{"compound": "AlBP2", "space_group": "No. 156", "system": "point defect Ge(B) (site 3 of 3), 1 in 9", "method": "DFT-r2SCAN", "a [angstrom]": 3.557, "length of lattice vector c [angstrom]": 17.99, "average distance from the dopant site to its 4 nearest neighbors [angstrom]": 2.452, "volumetric strain based on volume per atom [%]": 3.132}
{"compound": "ordered W0.875Mo0.125", "space_group": "No. 115", "system": "point defect V(Mo) (q = 0), 32-atom cell, Mo-rich", "method": "DFT-r2SCAN", "defect formation energy [eV]": 3.85}
{"compound": "SnZrS2Se2", "space_group": "No. 6", "system": "point defect V(Se) (q = 0) (next to 2 Sn and 1 Zr), 24-atom cell", "method": "PBE+D3(BJ)", "DOS near EF (about ±0.4 eV) [states/eV per atom]": 0.156}
{"compound": "BaSrZn2O2S2", "space_group": "Amm2", "method": "HSE06@PBE", "theoretical band-gap energy [eV]": 3.56}
{"compound": "WTiO5", "space_group": "No. 31", "system": "(100) face, 9.5 Å film", "method": "DFT (LDA)", "remark": "doubtful: it includes the strain energy of another functional's geometry", "surface energy σ [J m⁻²]": 1.00}
{"compound": "zinc blende Sn0.5Ge0.5", "system": "(110) face, 8.6 Å film, hydrogen-capped", "method": "PBE+SOC", "electron affinity [eV]": 3.75}
{"compound": "Mo2SSe3", "space_group": "P3m1", "system": "neutral Mo vacancy (next to 6 Se), under -1% of biaxial strain in the (0001) plane, 24-atom cell", "method": "PBE+D3(BJ)", "mean radial shift ⟨Δr⟩ of the defect's first neighbours (negative if inward) [angstrom]": -0.090, "maximum displacement of a host atom from its unrelaxed position [angstrom]": 0.098}
{"compound": "B2 iron rhodium", "system": "(110) face, 4.2 Å film", "method": "DFT (LDA)", "E_vac − EF [eV]": 5.14}